DFT results

| formula | system | theory | remark | result |
|---|---|---|---|---|
| gaseous tetraethoxygermane (Ge(OEt)4) | C atom (bonded to 2 H, O and C; one of 4 alike), isolated, in vacuum | r2SCAN ΔSCF on r2SCAN+rVV10 geometries | - | core-level C 1s binding energy (from the vacuum level, calibrated to one measured line) 291.91 eV; core-level C 1s binding-energy shift (relative to C bonded to 4 H in gaseous CH4) 1.07 eV; initial-state part of the C 1s shift (relative to C bonded to 4 H in gaseous CH4) 1.85 eV; final-state (screening) part of the C 1s shift (relative to C bonded to 4 H in gaseous CH4) -0.78 eV |
| bare monoclinic ZrO2(-111) | C atom (in C3H9Si; bonded to 3 H and Si; one of 3 alike) of reacted SiMe3(NHSiMe3) (split into C3H9Si (on O) and C3H10NSi (on Zr)), coverage 0.75 per nm² | PBEsol ΔSCF on r2SCAN+rVV10 geometries | its lab check passed, but had no case like this; other products may be lower | core-level C 1s binding energy (from the vacuum level of the adsorbate-free surface, calibrated to one measured line) 289.36 eV |
| CH3-functionalized a-SiO2 with 4.1 Si-CH3 sites per nm² | C atom (in a molecule with no bond to the surface; bonded to 2 H, O and C; one of 3 alike) of intact adsorbed (3-aminopropyl)triethoxysilane, adsorbed at an areal density of 0.69/nm² | r2SCAN ΔSCF on r2SCAN+rVV10 geometries | its lab check passed, but had no case like this; one small patch, and a learned potential made the glass | core-level C 1s binding energy (from the vacuum level of the adsorbate-free surface, calibrated to one measured line) 291.58 eV |
| bare Si(100) slab with p(2×2) dimer buckling | C atom (bonded to H, 2 C and Mg; one of 4 alike) of intact adsorbed MgCp2, adsorbed at an areal density of 0.85/nm² | HSE06 ΔSCF on r2SCAN+rVV10 geometries | its lab check passed, but had no case like this; partly dissociated, with a bond stretched by over 18%; less sure, as electrons probably drifted into a level that the hole pulls down | core-level C 1s binding energy (from the vacuum level of the adsorbate-free surface, calibrated to one measured line) 289.94 eV |
| hydroxylated monoclinic HfO2(-111), with 2.3 terminal OH and 2.3 bridging OH per nm² | C atom (bonded to 3 H and Si; one of 6 alike) of intact adsorbed SiMe3(NHSiMe3), coverage 0.76 per nm² | HSE06 ΔSCF on r2SCAN+rVV10 geometries | its lab check passed, but had no case like this | core-level C 1s binding energy (from the vacuum level of the adsorbate-free surface, calibrated to one measured line) 289.33 eV |
| bare W(110) surface | C atom (in CH3; bonded to 3 H, and to 3 W of the surface) of reacted Pt(MeCp)Me3 (split into C8H13Pt (on W) and CH3 (on W)), adsorbed at an areal density of 0.88/nm² | r2SCAN ΔSCF on r2SCAN+rVV10 geometries | its lab check passed, but had no case like this; other products may be lower | core-level C 1s binding energy (from the Fermi level, calibrated to one measured line) 284.14 eV |
| bare Rh(111) surface | C atom (in C5H5; bonded to H and 2 C, and to Rh of the surface; one of 5 alike) of the adsorbed product of the step RuCp2 → Ru(C5H5)* + C5H5*, adsorbed at an areal density of 1.01/nm² | PBEsol ΔSCF on r2SCAN+rVV10 geometries | its lab check passed, but had no case like this; the product may have lower forms | core-level C 1s binding energy (from the Fermi level, calibrated to one measured line) 284.31 eV |
| bare Ru(0001) surface | C atom (bonded to O and W; one of 3 alike) of intact adsorbed W(CO)6, adsorbed at an areal density of 0.99/nm² | PBEsol ΔSCF on r2SCAN+rVV10 geometries | its lab check passed, but had no case like this; at best metastable, as a reacted form is lower | core-level C 1s binding energy (from the Fermi level, calibrated to one measured line) 285.80 eV |
| α-Al2O3 (0001) (hydroxylated, bridging OH: 15.3 nm⁻²) | C atom (in C13H17HfO; bonded to H and 2 C; one of 3 alike) of the adsorbed product of the step O-H* + Hf(MeCp)2Me(OMe) → O-Hf(MeCp)2(OMe)* + CH4, adsorbed at an areal density of 0.73/nm² | HSE06 ΔSCF on r2SCAN+rVV10 geometries | its lab check passed, but had no case like this; the product may have lower forms | core-level C 1s binding energy (from the vacuum level of the adsorbate-free surface, calibrated to one measured line) 287.16 eV |
| bare AlN (10-10) substrate | C atom (bonded to H and 2 C; C-C 1.38 to 1.39 Å; one of 2 alike) of intact adsorbed pyridine, adsorbed at an areal density of 1.08/nm² | HSE06 ΔSCF on r2SCAN+rVV10 geometries | its lab check passed, but had no case like this; less sure, as electrons probably drifted into a level that the hole pulls down | core-level C 1s binding energy (from the vacuum level of the adsorbate-free surface, calibrated to one measured line) 290.98 eV |
| bare Mo(110) surface | C atom (bonded to 3 H and O; one of 4 alike) of intact adsorbed Hf(OMe)4, adsorbed at an areal density of 0.89/nm² | RPBE ΔSCF on r2SCAN+rVV10 geometries | its lab check passed, but had no case like this | core-level C 1s binding energy (from the Fermi level, calibrated to one measured line) 286.05 eV |
| bare Ge(100), with buckled dimers (p(2×2)) | C atom (in CO; bonded to O, and to Ge of the surface) of reacted Mo(CO)6 (split into C5MoO5 (on Ge) and CO (on Ge)), coverage 0.78 per nm² | r2SCAN ΔSCF on r2SCAN+rVV10 geometries | its lab check passed, but had no case like this; other products may be lower; less sure, as electrons probably drifted into a level that the hole pulls down | core-level C 1s binding energy (from the vacuum level of the adsorbate-free surface, calibrated to one measured line) 291.53 eV |
| bare RuAl (110) substrate | C atom (bonded to H, 2 C and Ru; one of 4 alike) of intact adsorbed tricarbonyl(1,3-cyclohexadiene)ruthenium, adsorbed at an areal density of 1.00/nm² | RPBE ΔSCF on r2SCAN+rVV10 geometries | its lab check passed, but had no case like this | core-level C 1s binding energy (from the Fermi level, calibrated to one measured line) 283.85 eV |
| bare Ir(111) surface | C atom (bonded to H and 2 C, and to Ir of the surface; C-C 1.50 to 1.52 Å, C-surface Ir 2.10 Å; one of 2 alike) of intact adsorbed RuCp2, adsorbed at an areal density of 0.98/nm² | PBEsol ΔSCF on r2SCAN+rVV10 geometries | its lab check passed, but had no case like this; partly dissociated, with a bond stretched by over 18%; at best metastable, as a reacted form is lower | core-level C 1s binding energy (from the Fermi level, calibrated to one measured line) 283.75 eV |
| bare Cu(111) surface | C atom (bonded to 2 H, C and Ga; one of 3 alike) of intact adsorbed GaEt3, adsorbed at an areal density of 1.14/nm² | r2SCAN ΔSCF on r2SCAN+rVV10 geometries | its lab check passed, but had no case like this | core-level C 1s binding energy (from the Fermi level, calibrated to one measured line) 282.99 eV |
| gaseous tris(acetylacetonato)aluminium (Al(acac)3) | C atom (bonded to 3 H and C; one of 6 alike), isolated molecule | HSE06 ΔSCF on r2SCAN+rVV10 geometries | its lab check passed, but lacked some of these elements | core-level C 1s binding energy (from the vacuum level, calibrated to one measured line) 290.49 eV; core-level C 1s binding-energy shift (relative to C bonded to 4 H in gaseous CH4) -0.36 eV |
| gaseous dicobalt hexacarbonyl tert-butylacetylene (CCTBA) | C atom (bonded to 3 H and C; one of 3 alike), isolated molecule | RPBE ΔSCF on r2SCAN+rVV10 geometries | - | core-level C 1s binding energy (from the vacuum level, calibrated to one measured line) 290.43 eV; core-level C 1s binding-energy shift (relative to C bonded to 4 H in gaseous CH4) -0.41 eV |
| gaseous 2,3-dimethyl-1,3-butadiene (dmbd) | C atom (bonded to 3 H and C; one of 2 alike), isolated, in vacuum | RPBE ΔSCF on r2SCAN+rVV10 geometries | - | core-level C 1s binding energy (from the vacuum level, calibrated to one measured line) 290.56 eV; core-level C 1s binding-energy shift (relative to C bonded to 4 H in gaseous CH4) -0.28 eV |
| bare, unpassivated amorphous InGaZnO4 | C atom (bonded to 3 H and Si; one of 2 alike) of intact adsorbed SiMe2(NMe2)2, adsorbed at an areal density of 0.86/nm² | r2SCAN ΔSCF on r2SCAN+rVV10 geometries | its lab check passed, but had no case like this; one small patch, and a learned potential made the glass | core-level C 1s binding energy (from the vacuum level of the adsorbate-free surface, calibrated to one measured line) 290.75 eV |
| gaseous 1-ethylcyclopentadiene (EtCpH) | C atom (bonded to 3 H and C), isolated molecule | PBEsol ΔSCF on r2SCAN+rVV10 geometries | - | core-level C 1s binding energy (from the vacuum level, calibrated to one measured line) 290.53 eV; core-level C 1s binding-energy shift (relative to C bonded to 4 H in gaseous CH4) -0.31 eV |
| gaseous tris(diethylamido)gallium (Ga(NEt2)3) | C atom (bonded to 3 H and C; one of 6 alike), isolated, in vacuum | PBEsol ΔSCF on r2SCAN+rVV10 geometries | its lab check passed, but lacked some of these elements | core-level C 1s binding energy (from the vacuum level, calibrated to one measured line) 290.08 eV; core-level C 1s binding-energy shift (relative to C bonded to 4 H in gaseous CH4) -0.76 eV |
| bare NiAl (110) substrate | C atom (bonded to O and 2 C, and to Ni of the surface; one of 2 alike) of intact adsorbed hexafluoroacetylacetone (enol), adsorbed at an areal density of 1.08/nm² | RPBE ΔSCF on r2SCAN+rVV10 geometries | its lab check passed, but had no case like this | core-level C 1s binding energy (from the Fermi level, calibrated to one measured line) 285.85 eV |
| (111)-oriented CoSi2 with a bare surface ending in the atomic planes Si, Co, Si | C atom (in C3H5O; bonded to 2 H and 2 C) of reacted EtCOOH (split into C3H5O (on Co and Si) and OH (on Si)), adsorbed at an areal density of 0.91/nm² | PBEsol ΔSCF on r2SCAN+rVV10 geometries | its lab check passed, but had no case like this; other products may be lower | core-level C 1s binding energy (from the Fermi level, calibrated to one measured line) 284.44 eV |
| gaseous diisopropylamine (HNiPr2) | C atom (bonded to 3 H and C; one of 4 alike), isolated, in vacuum | PBEsol ΔSCF on r2SCAN+rVV10 geometries | - | core-level C 1s binding energy (from the vacuum level, calibrated to one measured line) 290.36 eV; core-level C 1s binding-energy shift (relative to C bonded to 4 H in gaseous CH4) -0.48 eV |
| gaseous butanal | C atom (bonded to 3 H and C), isolated, in vacuum | HSE06 ΔSCF on r2SCAN+rVV10 geometries | - | core-level C 1s binding energy (from the vacuum level, calibrated to one measured line) 290.80 eV; core-level C 1s binding-energy shift (relative to C bonded to 4 H in gaseous CH4) -0.04 eV |
| gaseous (di-sec-butylamino)silane (SiH3(NsBu2)) | C atom (bonded to 3 H and C; C-C 1.53 Å; one of 2 alike), isolated, in vacuum | PBEsol ΔSCF on r2SCAN+rVV10 geometries | - | core-level C 1s binding energy (from the vacuum level, calibrated to one measured line) 290.14 eV; core-level C 1s binding-energy shift (relative to C bonded to 4 H in gaseous CH4) -0.70 eV |
| bare C54-phase TiSi2(001) | C atom (bonded to 2 H, O and C) of intact adsorbed EtOH, adsorbed at an areal density of 0.64/nm² | r2SCAN ΔSCF on r2SCAN+rVV10 geometries | its lab check passed, but had no case like this; the thin slab distorts; the surface is metastable, as it has a lower form | core-level C 1s binding energy (from the Fermi level, calibrated to one measured line) 287.52 eV |
| bare TiN(100) | C atom (bonded to 3 H and N; one of 2 alike) of intact adsorbed 1,3-dimethylimidazol-2-ylidene, coverage 0.86 per nm² | PBEsol ΔSCF on r2SCAN+rVV10 geometries | its lab check passed, but had no case like this; the hole is probably overscreened in this small cell | core-level C 1s binding energy (from the Fermi level, calibrated to one measured line) 287.46 eV |